Simulation summary

Rb6VCl8 (Fm-3m) by r2SCAN+U+rVV10 → m(V) 2.56 μ_B
Zr₃Fe₂Co intermetallic (Cmmm) by r²SCAN → m(Fe) 1.59 μ_B, m(Co) 1.38 μ_B
Rb₃Cu₂MnBr₈ (rubidium copper manganese bromide) (P3̄m1) by r2SCAN+U+rVV10 → m(Cu) -0.26 μ_B, m(Mn) 4.45 μ_B
CsCe₂Cl₆ (cesium cerium chloride) (P3̄1m) by r2SCAN+U → m(Ce) 1.38 μ_B
Be₂MnI₈ (beryllium manganese iodide) (C2/m) by r2SCAN+U+rVV10 → m(Mn) 4.26 μ_B
Cs2Sr2PuO6 (C2/m) by r2SCAN+U → m(Pu) 2.19 μ_B
BaPuN₂ (barium plutonium nitride) (P6₃/mmc) by r²SCAN → m(Pu) 3.78 μ_B, m(N) -0.20 μ_B
LaPuBr₆ (lanthanum plutonium bromide) (R3̄) by r2SCAN+rVV10 → m(Pu) 4.80 μ_B
CaLaNiO₄ (calcium lanthanum nickel oxide) (I4mm) by r2SCAN+U → m(Ni) 1.15 μ_B
MnPt₁₂Zn₃ intermetallic (P4/mmm) by r²SCAN → m(Mn) 4.02 μ_B
NiFe2I6Br2 (P-3) by r2SCAN+U+rVV10 → m(Ni) -1.47 μ_B, m(Fe) 3.74 μ_B, m(I) 0.08 μ_B, m(Br) 0.17 μ_B
NbCo₉Al₂ intermetallic (P4/mmm) by r²SCAN → m(Nb) -0.20 μ_B, m(Al) -0.05 μ_B
Eu₂Fe₂Ge₂C (C2/m) by r²SCAN → m(Eu) 6.61 μ_B
Na₅Ti₂S₆ (sodium titanium sulfide) (C2/c) by r²SCAN → m(Ti) 0.37 μ_B
SrLa₂In₂ intermetallic (P4/mbm) by r²SCAN → m(Sr) 0.10 μ_B, m(La) 0.14 μ_B
CaEuP₂O₇ (P1̄) by r²SCAN → m(Eu) 6.77 μ_B
ScZr₅Cu₆ intermetallic (Immm) by r²SCAN → m(Sc) 0.06 μ_B
LaCo₅P₃ (lanthanum cobalt phosphide) (Cmcm) by r²SCAN → m(La) -0.07 μ_B
RbAg₂TiF₈ (rubidium silver titanium fluoride) (P1̄) by r²SCAN → m(Ag) 0.30 μ_B
gaudefroyite (Ca₄Mn₃O₃(BO₃)₃(CO₃)) by r2SCAN+U → m(Mn) 3.31 μ_B
V₂MoFe intermetallic (Fm3̄m) by r²SCAN → m(V) -1.04 μ_B, m(Mo) 0.51 μ_B, m(Fe) 2.47 μ_B
CrNb₃(PO₄)₆ (R3) by r2SCAN+U → m(Cr) 2.43 μ_B
WO(PO₄) (Pna2₁) by r2SCAN+U → m(W) 0.41 μ_B
RhPd₂Pt intermetallic (P4/mmm) by r²SCAN → m(Rh) 1.24 μ_B, m(Pd) 0.44 μ_B, m(Pt) 0.25 μ_B